We ran r2SCAN on r2SCAN+rVV10 geometries on a C atom (bonded to H, 2 C and Ir, and to Ir of the surface) of intact adsorbed (1,3-cyclohexadiene)(methylcyclopentadienyl)iridium on Ir(111), with a quarter layer of O in fcc hollows (2×2) (coverage 0.98 per nm²) and found that its ground-state Bader charge of C is -0.17 e, its Bader charge of C with the core hole (hole charge included) is -1.02 e and its Bader electrons gained by the adsorbate upon core-hole creation (overestimates the charge transfer) is 0.62.
We ran r2SCAN+rVV10 on phenol adsorbed on Si(100)-(2×1), with one Cl on each dimer atom (coverage 0.85 per nm², intact) and found that its adsorbate net charge from Bader analysis is 0.02 e and its ΔE_vac on adsorption is 0.04 eV.
We ran ωB97M(2) with measured sublimation enthalpies and rev-vdW-DF2's formation energy of the solid on the reaction Sc(Me-amd)3(g) + 3/2 [AlI3]2(g) + 3 H2(g) → Al3Sc(s) + 3 CH3CHNCH3(g) + 3 HCN(g) + 9 HI(g) (Me-amd: N,N'-dimethylacetamidinate) (remark: the same calculation in ωB97M-V missed its lab check) and found that its 298 K reaction enthalpy is 17.24 eV.
When the reaction H(g) + NH2* → NH* + H2(g) (abstraction by a radical) at a surface C atom on otherwise H-terminated 4H-SiC(000-1) (next to one H-capped C atom, supercell area 0.98 nm²) is calculated with r2SCAN+rVV10, the zero-point energy correction to the adsorption energy before reaction is 0.02 eV and the ΔZPE (separated reactants → separated products) is -0.11 eV.
When a single F-for-O substitution in an amorphous oxide with cation composition In:Ga:Zn = 10:1:1 (mean over sites, Fermi level at the conduction band minimum, against ½F2 and ½O2) is calculated with DD-PBE0 (remark: a learned potential made the glass; not checked against measurements; the sites that gave a value needn't be typical; some sites trap no further electrons; some of its traps are shallow in r2SCAN, and may ionise in a larger cell), the ΔE_f (charge -1) is 0.60 eV.
We ran ωB97M-V//ωB97X-D3(BJ) (ωB97X-V for some structures) on the oxidative addition Ru(C6H6)(g) + CH3OH(g) → RuH(C6H6)(CH3O)(g) (remark: this method missed its lab check on activation energies) and found that its 298 K activation enthalpy for the triplet channel measured from the separated-reactant asymptote is 38.3 kJ/mol.
We ran PBE0-D3(BJ) on r2SCAN+rVV10 geometries on the reaction Si-N + NH3 → Si-NH2 + H-N of one molecule with one Si-N bond in Si-rich a-SiN:H with 13 at.% H (Si52N56H16 model) (attack on Si with 3 N and 1 Si neighbours at one 1.78 Å bond chosen for a low-lying transition state, the departing N joined to 3 Si at 103° and 113° to the bond) (remark: not checked against measurements; the glass is a bond-switching model) and found that its insertion energy of the intact molecule from the gas phase to a site beside the bond in the empty glass is -0.99 eV.
We ran HSE06-D3(BJ)//r2SCAN+rVV10 on the reaction O-H* + RuO4 → O-RuO3(OH)* at a full inhibitor layer of HCOOH (bound by HCOOH + OH* → CHO2* + H2O; 4.1 per nm²), less one molecule per cell, on a-SiO2 slab with 4.1 surface OH per nm² (simulation cell cross-section 1.45 nm²) (remark: not checked against measurements; its electronic state is in doubt; one patch of a glass that a learned potential made; the slab has a lower form) and found that its adsorbed-product state energy with respect to the isolated reactants is 1.04 eV.
When a 2-atom Rh cluster on monolayer 1T-HfS2 (lowest form found, including any reaction with the surface) is calculated with rev-vdW-DF2 (remark: the same calculation in r2SCAN+rVV10 missed its lab check; it reacts with the surface, and a lower structure may well be missing), the energy per atom to break the cluster up completely into isolated adatoms on the surface is 0.62 eV, the E/atom above the bulk metal is 0.83 eV and the E_b = (E_slab + n E_atom − E_cluster/slab)/n is 5.28 eV.
We ran PBE0-D3(BJ) on r2SCAN+rVV10 geometries on the reaction Si-O + H2O → Si-OH + H-O of one molecule with one Si-O bond in amorphous Zn2SiO4 (at one 1.66 Å bond picked as typical, with the attacked Si bonded to 4 O, and the leaving O to 2 Si and 1 Zn at angles of 120° and 121° to the bond) (remark: the same calculation in r2SCAN+rVV10 missed its lab check on reaction energies; a learned potential made the glass; other bonds change too; the search is unsure in glasses with a metal; includes a lasting rearrangement of the glass) and found that its ΔE_rxn (vs. free molecule + empty glass, negative = favourable) is 0.56 eV.
We ran r2SCAN on HSE06 geometries on a titanium vacancy in anatase TiO2 in I41/amd (spin-1 center in the 0 charge state, symmetry close to C1) (remark: the state is in doubt) and found that its N↑ − N↓ summed over all O atoms is 1.99 electrons and its N↑ − N↓ summed over all Ti atoms is 0.01 electrons.
We ran DFT-PBEsol on chlorine atoms randomly occupying ruthenium lattice sites in RuAl in Pm-3m (c = 11.8/100 per lattice site, or 24% relative to Ru sites only) (remark: the lattice partly rebuilt itself on relaxing) and found that its typical nearest-neighbour Cl–Cl separation is 2.92 angstrom, its typical distance d(Cl–Ru) to the closest Ru atom is 2.48 angstrom, its typical distance d(Cl–Al) to the closest Al atom is 2.36 angstrom, its typical nearest-neighbour Ru–Ru separation is 2.97 angstrom, its typical distance d(Ru–Al) to the closest Al atom is 2.48 angstrom and its typical nearest-neighbour Al–Al separation is 2.77 angstrom.
We ran rev-vdW-DF2 on SiH3Cl on the silicon-terminated PtSi(011) surface, Miller index referred to axes b < a < c and found that its ΔZPE of adsorption is 0.02 eV, its q_ads (Bader) is -0.03 e, its work function shift on adsorption at 1 adsorbate per 1.58 nm² is -0.10 eV and its highest unscaled harmonic adsorbate frequency ω_max is 2189 cm⁻¹.
When a Zn atom (neighbours O at 1.92, 1.94 and 2.22 Å; H at 1.62 Å; nearest metal Ga at 3.29 Å; 1.62 Å from the defect) at interstitial H (charge -1; as H on metal; nearest metals Zn at 1.6 Å, Ga at 1.8 Å, In at 3.0 Å, In at 3.2 Å and Zn at 3.3 Å) in amorphous indium gallium zinc oxide with an atomic ratio of In:Ga:Zn = 2:1:1 is calculated with HSE06 on r2SCAN geometries (remark: such values missed their lab check; a learned potential made the glass; usually not the lowest form at this charge), the ⁶⁷Zn quadrupole coupling C_Q (eQV_zz/h) is 31.6 MHz and the η (EFG) is 0.51.
We ran harmonic transition-state theory on RPBE//rev-vdW-DF2 on the reaction Ni(tmeda)Cl* → NiCl* + tmeda* on Ni/Si-terminated NiSi(111) (tmeda: tetramethylethylenediamine) and found that its log10 k_fwd (s⁻¹) at 200 °C is 11.5, its log10 k_fwd (s⁻¹) at 300 °C is 12.0, its log10 k_fwd (s⁻¹) at 400 °C is 12.3 and its log10 k_b (s⁻¹ per site, unit coverages) at 300 °C is 10.1.
When bond cleavage in Mo(PF3)5* yielding Mo(PF3)4* and PF3* on a hexagonal MoSi2(10-11) surface terminated by Si atoms is calculated with rev-vdW-DF2 (remark: this method puts whole depositions too far uphill), the ΔE of reaction with adsorbates at infinite separation is -0.65 eV.
When a neutral S atom on Si's site in Cl-covered Si(001)-2×1 (2.36 nm² cell) is calculated with RPBE//r2SCAN+rVV10 (remark: r2SCAN+rVV10 missed its lab check; includes a rearrangement of the surface), the segregation energy from layer 9 to layer 3 (beneath a dimer row), negative if favorable is -0.17 eV.
When the reaction N-H* + Hf(NMe2)4 → N-Hf(NMe2)3* + HNMe2 (Hf(NMe2)4 = tetrakis(dimethylamido)hafnium) at a full inhibitor layer of 2,2,6,6-tetramethyl-3,5-heptanedione (enol) (bound by Hthd + NH2* → C11H19O2* + NH3; 1.7 per nm²) on amorphous Si3N4 with surface densities of 4.3 NH2 and 4.3 NH per nm² (1.16 nm² slab cell, gas phase at 10 Pa) is calculated with transition-state theory on r2SCAN+rVV10 (remark: not checked against measurements; from a constrained structure, not a true saddle; its edge-sharing tetrahedra may be unusually reactive; one patch of a glass that a learned potential made; the final products' energy is unknown; the slab has a lower form; with estimated vibrations), the log10(r_net / s⁻¹) per site at 150 °C, competing reactions neglected is -71.9, the log10(r_net / s⁻¹) per site at 250 °C, competing reactions neglected is -59.5 and the log10(r_net / s⁻¹) per site at 350 °C, competing reactions neglected is -51.0.
We ran harmonic transition-state theory on r2SCAN+rVV10//rev-vdW-DF2 on the reaction Rh(CH2CHCHCH2)(Cp)* + O* → Rh(Cp)* + CH2CHCHCH2O* on Rh(211) (remark: the same calculation in rev-vdW-DF2 missed its lab check on barriers; the path may rise further; a much lower path may exist; only an estimate, as no saddle converged; the slab's lower magnetic state isn't used) and found that its log10(k_f/s⁻¹) at 200 °C, per site at unit coverages is -8.2, its log10(k_f/s⁻¹) at 300 °C, per site at unit coverages is -4.5, its log10(k_f/s⁻¹) at 400 °C, per site at unit coverages is -2.0 and its log10 k_b (s⁻¹ per site, unit coverages) at 300 °C is -8.8.
We ran HSE06 ΔSCF on an Al atom (bonded to 3 O at 1.84 to 1.86 Å and 1 Zr at 3.18 Å; 1.6 Å from the defect's centre; 0.2 Å into the amorphous ZrO2 from the interface) at an O vacancy (charge 0; 1.7 Å into the amorphous ZrO2 from the interface) in a stack of amorphous ZrO2/amorphous Al2O3 heterostructure (remark: atoms' shifts narrowly missed their lab check; one small model of the interface; the frozen core made Al's shifts 12% off in test molecules) and found that its change in the same atom's Al 2p binding energy on introducing the defect is -1.19 eV.
We ran B2GP-PLYP-D3(BJ)//ωB97X-D3(BJ) on the gas-phase dissociative electron attachment e⁻ + CoCp(PH3) → Co(PH3)⁻ (rearranged) + Cp (remark: not checked against measurements) and found that its thermodynamic energy threshold E_thr at 0 K is 3.38 eV.
We ran DFT-PBEsol on a single adatom of Mo on Cu(100) with one quarter of its top-layer sites taken by Co (remark: not checked against measurements; a lower route may have been missed; functionals disagree on its spin; the added element's arrangement is assumed) and found that its activation energy for adatom hopping along the easiest direction is 1.680 eV and its E_a (exchange mechanism, adatom with surface atom) is 0.502 eV.
We ran detailed balance with unit sticking on r2SCAN+rVV10//rev-vdW-DF2 on SiCl3N(CH3)2 adsorbed on the Si-terminated NbSi2(10-12) surface (remark: the same calculation in rev-vdW-DF2 missed its lab check on binding energies) and found that its log10 k_des(200 °C) in s⁻¹ is 10.7, its log10 k_des(300 °C) in s⁻¹ is 11.9 and its log10 k_des(400 °C) in s⁻¹ is 12.6.
When vanadium on the aluminum site in Al3V in I4/mmm (Al on 4d in the ideal crystal, tetragonal D0_22 polymorph) is calculated with DFT-PBEsol (remark: it's magnetic in only some functionals), the local magnetic moment of the V defect atom, positive when parallel to the cell's total moment is 0.00 Bohr magnetons.
We ran ωB97M-V//ωB97X-D3(BJ) on Cl⁺ elimination from TaOCl3⁺ in vacuum to yield TaOCl2 (remark: not checked against measurements) and found that its reaction energy for dissociation at 0 K is 6.46 eV.
When an oxygen vacancy in sapphire (Al2O3) (charge state -2) is calculated with DFT-r2SCAN (remark: such values missed their lab check), the initial-state O 1s core-level shift ΔE_B with respect to the perfect crystal for the atom at 3.9 Å from the defect centre is -1.68 eV.
When Ru migration by the vacancy mechanism in TiN in Fm-3m (on Ti's site, paired with a vacancy of Ti) is calculated with optB86b-vdW on r2SCAN geometries (remark: not checked against measurements; activation energies built on it missed their lab check), the barrier to long-range 3D migration is 3.64 eV and the highest saddle-point energy for solute jumps, relative to the most stable solute–vacancy pair is 3.11 eV.
When HCl adsorbed on bare amorphous InGaZnO4 (coverage 0.86 per nm², intact) is calculated with rev-vdW-DF2//r2SCAN+rVV10 (remark: not checked against measurements; one small patch, and a learned potential made the glass; at best metastable, as a reacted form is lower in r2SCAN+rVV10), the adsorption energy, negative when adsorption is favourable is -0.41 eV.
When the reaction SiC* → C* + Si* on Co/Si-terminated CoSi(100) is calculated with rev-vdW-DF2 (remark: not checked against measurements; the surface itself rearranges), the ΔE of reaction with adsorbates at infinite separation is 0.63 eV.
When Sb on Ta's site in B-Ta2O5 in C2/c (with the pure elements as reservoirs) is calculated with DFT-HSE06 (remark: a hybrid suits this metal reservoir poorly; not checked against measurements), the E_form (E_F at midgap) is 5.75 eV, the favoured charge state with the Fermi energy at the middle of the band gap is 0.00 e, the E_form at the VBM (q = +2) is 4.83 eV, the E_form at the VBM (q = +1) is 5.12 eV, the E_form at the VBM (q = 0) is 5.75 eV and the E_form at the VBM (q = -2) is 13.40 eV.
When molecular O2 trapped interstitially in an amorphous In/Ga/Zn oxide, In:Ga:Zn = 4:2:3 (cavity-adjacent position occupied in the 0 charge state by spin-triplet O2, both O atoms uncoordinated by metal) is calculated with DFT-HSE06 (remark: a learned potential made the glass; not checked against measurements, and a related check on crystals missed; one site in one model), the effective correlation energy U is 0.55 eV.
When a fully strained (unrelaxed in-plane) epitaxial Pt layer on Ta(100) is calculated with RPBE (remark: the same calculation in r2SCAN+rVV10 missed its lab check on wetting), the differential formation energy per atom of monolayer 1, unstrained bulk metal reference (wetting if negative) is -1.82 eV, the energy per atom to add ML 2, referenced to strain-free bulk metal is -0.15 eV, the energy per atom to add ML 3, referenced to strain-free bulk metal is 0.33 eV, the formation energy of the first monolayer per unit area, from the bulk metal and the bare substrate is -2.61 J/m2, the E_b(1 ML) = (E_slab + N E_atom − E_ML/slab)/N is 6.64 eV and the energy per film atom to move the first monolayer from on top of the substrate to just below its top layer is 1.23 eV.